DFT results

* TiAl3 [I4/mmm], Bi migration by the vacancy mechanism, on Al's site, paired with a vacancy of Al: DFT (r2SCAN) m_Bi, lowest-energy state 0 μ_B, ground-state relaxation volume 8.2 Å^3, shortest Bi–Al interatomic distance in the most stable configuration 2.80 Å, shortest Bi–Ti interatomic distance in the most stable configuration 2.86 Å